First-principles data

MS-PBEl run on Ce6Ga2ON (space group Fm-3m) (remark: doubtful: it includes the strain energy of another functional's geometry) finished: ΔE_mix vs. Pm-3m Ce3GaN and Pm-3m Ce3GaO = -11.18 meV atom⁻¹